DFT results

ordered In$_{0.5}$Al$_{0.5}$As in R3m was studied in r2SCAN+rVV10, where its effective mass of electrons equals 0.09 m0.

Within HSE06, RbNa$_2$MnBr$_6$ in P1 is found to have a largest magnitude of the magnetisation integrated over one Mn-centred atomic sphere of 3.96 μ_B.

Nb$_8$Ge in Fmmm was studied in r2SCAN, where its ε′(633 nm) equals -7.9 and its imaginary dielectric function ε$_2$(633 nm) equals 24.

CaAl$_2$P$_2$ in P6$_3$/mmc was studied in r2SCAN, where its computed energy band gap equals 0.53 eV.

Ba$_2$Pd$_3$Sn in R$\bar{3}$m was studied in r2SCAN, where its principal EFG component V$_{zz}$ at the Ba site equals 6.90 ×10²¹ V/m², its asymmetry parameter of the electric field gradient at Ba equals 0.00, its magnitude of C$_Q$(Ba) equals 39.4 MHz, its highest NQR transition frequency for Ba equals 19.7 MHz, its principal EFG component V$_{zz}$ at the Pd site equals -7.78 ×10²¹ V/m² and its asymmetry parameter of the electric field gradient at Pd equals 0.34.

Y$_2$Cu$_3$Zn$_2$ in C2/m was studied in r2SCAN, where its ε′(633 nm) equals -7.3 and its imaginary dielectric function ε$_2$(633 nm) equals 13.

Within r2SCAN+rVV10, C$_{11}$H$_{10}$Cl$_2$CuIN$_2$S$_2$ in P$\bar{1}$ is found to have a magnitude of C$_Q$(I) of 449 MHz and a highest NQR transition frequency for I of 130 MHz.

Within r2SCAN shifted to the HSE06 gap, YBiO$_3$ in C2/m is found to have an energy at which direct absorption first reaches 1 per micrometre of 3.94 eV, a computed absorption onset relative to the band gap of 0.63 eV, an energy at which direct absorption first reaches 10 per micrometre of 4.05 eV, an α$_{direct}$ at λ = 589 nm of 0.00 per μm and a maximum theoretical PV efficiency for a 0.5-micrometer-thick absorber (direct absorption only) of 0.0 %.

Within r2SCAN, In15GaSn4 in P4/mmm is found to have a N(E$_F$) with SOC of 0.37 per eV per atom.

Within r2SCAN, AgPd(BF$_4$)$_2$ in C2/m is found to have a mass density of 3.78 g/cm3.

V4Ru5Cu in P4/mmm was studied in r2SCAN, where its B$_0$ equals 253 GPa.

PtB$_2$S$_4$O$_{16}$ in P$\bar{1}$ was studied in r2SCAN+rVV10, where its average atomic basin volume of platinum from Bader analysis equals 20.6 Å^3, its average atomic basin volume of boron from Bader analysis equals 1.1 Å^3, its average atomic basin volume of sulfur from Bader analysis equals 3.6 Å^3 and its average atomic basin volume of oxygen from Bader analysis equals 14.8 Å^3.

K3YBi2S6 in C2/m was studied in r2SCAN+rVV10, where its formation energy relative to the convex hull equals 0.0 meV/atom, its cohesive energy E$_c$ equals 3.93 eV/atom, its mass density equals 4.28 g/cm3 and its E$_{form}$ (SOC) equals -1.312 eV/atom.

Tl$_3$CeY$_2$Se$_6$ in C2/m was studied in r2SCAN+rVV10, where its density-of-states mass of conduction electrons equals 6.3 m0, its effective DOS N$_c$ (T = 300 K) equals 4e+20 per cm³, its gap to the next-higher conduction band in the same spin channel equals 0.00 eV, its energy of the opposite-spin conduction band minimum above the CBM equals 0.24 eV, its hole DOS effective mass equals 20 m0 and its N$_v$ at 300 K equals 2.2e+21 per cm³.

Within r2SCAN, C$_{11}$H$_{14}$ClN$_3$O$_3$S in P$\bar{1}$ is found to have a r²SCAN energy gap without spin-orbit interaction of 1.99 eV.

Within r2SCAN+rVV10 shifted to the HSE06 gap, SrLaAuTe$_3$ in Cmcm is found to have a refractive index n (λ → ∞) of 2.97, a high-frequency dielectric constant of 8.82, a n at 589 nm of 3.56, a static electronic birefringence of 0.024, a birefringence Δn at 589 nm of 0.053 and an energy at which direct absorption first reaches 1 per micrometre of 1.84 eV.

Ac3SiSe2 in Immm was studied in r2SCAN+rVV10, where its DOS(E$_F$) equals 0.31 per eV per atom.

Within r2SCAN+rVV10, K$_3$CaCe$_2$S$_6$ in C2/m is found to have a ħω_p of 0.13 eV, a root-mean-square Fermi velocity of 0.12 ×10⁵ m/s, a bulk resistivity × electron mean free path of 347 ×10⁻¹⁶ Ω m², a ħω_p,min of 0.01 eV, a highest plasma frequency ω$_p$ in any direction of 0.20 eV and a ρλ along the most favorable axis of 156 ×10⁻¹⁶ Ω m².

Within r2SCAN, MgAu$_2$Zn$_2$ in I4/mmm (remark: elastically unstable) is found to have an elastic stiffness C11 of 83.2 GPa, an elastic stiffness C12 of 94.9 GPa, an elastic stiffness C13 of 82.9 GPa, an elastic stiffness C33 of 206 GPa, an elastic stiffness C44 of 31.5 GPa and an elastic stiffness C66 of 51.8 GPa.

Within r2SCAN, RbMgVO4 in F-43m is found to have a highest NQR transition frequency for O of 0.353 MHz.

Within HSE06, Rb$_3$SrMg$_2$Cl$_9$ in P$\bar{3}$m1 is found to have a computed energy band gap of 6.29 eV.

Within r2SCAN+U, SrNiCo$_2$F$_8$ in P2/m is found to have a formation enthalpy of -2.75 eV/atom.

Within r2SCAN+U, KU$_2$O$_6$ in F$\bar{4}$3m is found to have a formation energy relative to the convex hull of 45 meV/atom and a mass density of 6.71 g/cm3.

ZrTaVO6 in P42nm was studied in r2SCAN+U, where its modulus of elasticity in shear equals 90.6 GPa, its E-modulus equals 239 GPa, its Poisson's ratio (μ) equals 0.32, its mass density equals 6.61 g/cm3, its hydrostatic bulk modulus equals 221 GPa and its universal elastic anisotropy (A$_U$) equals 1.6.